Computed values

At the DFT (r2SCAN) level, PbCd4O5 [I4/m] shows a VB1–VB2 splitting of 1.47 eV. According to DFT (r2SCAN), orthorhombic SrSeO3 [Pnma] has a VB1–VB2 splitting of 0.00 eV. At the DFT (r2SCAN) level, triclinic Sr4Sn4O11 [P1] shows a VB1–VB2 splitting of 1.98 eV. At the r2SCAN+rVV10 level, triclinic C6H6I2N2O [P-1] shows a VB1–VB2 splitting of 0.06 eV. At the r2SCAN+rVV10 level, Hg2PCl2 [C2/m] shows a VB1–VB2 splitting of 0.26 eV. According to DFT (r2SCAN), trigonal Ca2Mg(CO3)3 [P31c] has a VB1–VB2 splitting of 0.00 eV. According to r2SCAN+rVV10, rhombohedral Rb5CuP2 [R-3m] has a VB1–VB2 splitting of 0.22 eV. At the DFT (r2SCAN) level, monoclinic Nd2(SO4)3 [C2/c] shows a VB1–VB2 splitting of 0.00 eV. According to DFT (r2SCAN), orthorhombic Rb2Te2O7 [Pbam] has a VB1–VB2 splitting of 0.00 eV. At the DFT (r2SCAN) level, rhombohedral NaTlS2 [R-3m] shows a VB1–VB2 splitting of 0.00 eV. At the r2SCAN+rVV10 level, C12H14Br2N2O4Zn [P-1] shows a VB1–VB2 splitting of 0.00 eV. According to DFT (r2SCAN), trigonal Y3Ga5TiO14 [P321] has a VB1–VB2 splitting of 0.09 eV.